DFT results

r2SCAN predicts that a (110) thin film of InCuAuHf (about 9 Å thick, with Zn for the outermost Cu) has a density of states within about 0.2 eV of the Fermi energy of 0.291 states/eV per atom.
PBEsol predicts that a V_Se⁰ center in hexagonal Zn3S2Se [P63mc, No. 186] (48-atom cell) has a theoretical widest DOS gap near the Fermi level E_F of 1.323 eV and a theoretical E_gap (HOMO-LUMO) of 1.323 eV.